DFT results

c-boron nitride, Zn on the B site, charge 0, spin 1/2, about C3v symmetry, nucleus: B with 4 N at 1.50 to 1.58 Å, 3.19 Å from the atom with the most spin, mean of 6 alike by DD-PBE0 on HSE06 geometries (remark: the sign means little, as η is near 1) → CQ(¹¹B) -0.46 MHz